DFT results

ordered PbS₀.₆₂₅Se₀.₃₇₅ in Pm, arsenic atom occupying a sulfur lattice site (AsS) (site 2 of 5), on 1 of 10 sublattice sites; r2SCAN (remark: doubtful); substitutional energy: 1.8 eV
D019 Ti₃In in P6₃/mmc, sodium atom occupying a titanium lattice site (NaTi), 8.33% Na doping; SOGGA; density of electronic states g(E) within roughly 0.4 eV on either side of the Fermi level: 1.297 states/eV per atom
CoNiCu₃ in Imm2; r2SCAN+rVV10; computed band gap: 0.0 eV
MgAu₂Sn in P4/mmm, lithium atom occupying a gold lattice site (LiAu), on 1 of 16 sublattice sites; r2SCAN; substitutional energy: -0.4 eV